First-principles data

[r2SCAN] TaRh2 in Pnma: average volume per atom = 15.1 A^3/atom